Calculated properties

When an In atom (bonded to 5 O; 3.78 Å from the defect) at an O vacancy holding one H (charge +1; as H on metal; the missing O was bonded to 1 In, 1 Ga and 1 Zn; nearest metals Ga at 1.8 Å, Zn at 2.1 Å, In at 2.4 Å, Zn at 3.0 Å and Ga at 3.5 Å) in amorphous-phase InGaZnO4 is calculated with LAK on r2SCAN geometries (remark: such values missed their lab check, which had only other elements; a learned potential made the glass; includes a lasting rearrangement of the glass; the sign means little, as η is near 1), the quadrupole coupling C_Q of ¹¹⁵In is 180 MHz.

We ran r2SCAN meta-GGA on an In atom (bonded to 5 O; 3.92 Å from the defect) at an O vacancy holding one H (charge -1; as H on metal; the missing O was bonded to 1 In, 1 Ga and 1 Zn; nearest metals Ga at 1.4 Å, In at 1.8 Å, Zn at 2.2 Å, In at 3.2 Å and Zn at 3.3 Å) in a-InGaZnO (In:Ga:Zn = 4:2:3) (remark: such values missed their lab check, which had only other elements; a learned potential made the glass; it may ionize in a larger cell; metals trap two of the electrons, and in HSE06 such forms are almost never as stable as charge +1) and found that its quadrupole coupling C_Q of ¹¹⁵In is -187 MHz and its field-gradient asymmetry η is 0.69.

We ran HSE06 on r2SCAN geometries on an In atom (bonded to 5 O; 3.51 Å from the defect) at an O vacancy holding one H (charge +1; as H on metal; the missing O was bonded to 1 In and 3 Zn; nearest metals Zn at 2.0 Å, Zn at 2.1 Å, Zn at 2.4 Å, In at 2.5 Å and In at 3.0 Å) in a-InGaZnO (In:Ga:Zn = 3:1:1) (remark: such values missed their lab check, which had only other elements; a learned potential made the glass; the sign means little, as η is near 1) and found that its quadrupole coupling C_Q of ¹¹⁵In is 158 MHz.

When an In atom (neighbours O at 2.10, 2.16, 2.17, 2.18, 2.28 and 2.32 Å; nearest metal Zn at 3.10 Å; 3.83 Å from the defect) at interstitial H (charge +1; as a hydroxyl; nearest metals In at 2.5 Å, In at 2.6 Å, In at 2.9 Å, In at 3.2 Å and Zn at 3.2 Å) in amorphous In-Zn mixed oxide with a molar In-to-Zn ratio of 1:1 is calculated with r2SCAN meta-GGA (remark: such values missed their lab check, which had only other elements; a learned potential made the glass; includes a lasting rearrangement of the glass), the quadrupole coupling C_Q of ¹¹⁵In is 55 MHz and the field-gradient asymmetry η is 0.34.

When an In atom (bonded to 5 O; to 6 O without the defect; 3.89 Å from the defect) at an O vacancy (charge 0; the missing O was bonded to 4 In; nearest metals In at 1.7 Å, In at 2.1 Å, In at 2.5 Å, In at 2.6 Å and Ga at 3.8 Å) in amorphous In-Ga mixed oxide with a molar In-to-Ga ratio of 1:1 is calculated with HSE06 on r2SCAN geometries (remark: such values missed their lab check, which had only other elements; a learned potential made the glass; includes a lasting rearrangement of the glass), the quadrupole coupling C_Q of ¹¹⁵In is 371 MHz.

We ran HSE06 on r2SCAN geometries on an In atom (bonded to 6 O; to 5 O without the defect; 2.90 Å from the defect) at interstitial H (charge +1; as a hydroxyl; nearest metals In at 2.5 Å, In at 2.6 Å, In at 2.8 Å, In at 2.9 Å and In at 2.9 Å) in a-InGaZnO (In:Ga:Zn = 10:1:1) (remark: such values missed their lab check, which had only other elements; a learned potential made the glass; the structure isn't a minimum in HSE06; includes a lasting rearrangement of the glass) and found that its quadrupole coupling C_Q of ¹¹⁵In is -402 MHz.

When an In atom (bonded to 5 O; to 6 O without the defect; 2.61 Å from the defect) at an O vacancy (charge 0; the missing O was bonded to 4 In; nearest metals In at 1.6 Å, In at 2.0 Å, In at 2.2 Å, In at 2.6 Å and Ga at 3.7 Å) in a-InGaZnO (In:Ga:Zn = 4:1:1) is calculated with LAK on r2SCAN geometries (remark: such values missed their lab check, which had only other elements; a learned potential made the glass; it may ionize in a larger cell), the quadrupole coupling C_Q of ¹¹⁵In is -137 MHz.

We ran r2SCAN meta-GGA on an In atom (bonded to 6 O at 2.05 to 2.23 Å) in a-InGaZnO (In:Ga:Zn = 3:1:2) (defect-free, quenched sample 3) (remark: such values missed their lab check, which had only other elements; a learned potential made the glass) and found that its quadrupole coupling C_Q of ¹¹⁵In is -177 MHz and its field-gradient asymmetry η is 0.71.